When a shorted capacitor of wurtzite AlN (0001) between Ni-ended NiAl(001) electrodes (8 cation planes thick, CsCl-type NiAl strained to fit the film, abrupt single-domain model, at the interface that the polarization points toward) is calculated with r2SCAN+rVV10 (remark: not checked against measurements; the electrode is strained by up to 6.0%), the areal density of Al(film)–Ni(electrode) contacts is 30.9 per nm², the shortest contact distance between film Al and electrode Ni atoms is 2.46 Å and the ⟨d⟩ of Al(film)–Ni(electrode) contacts is 2.62 Å.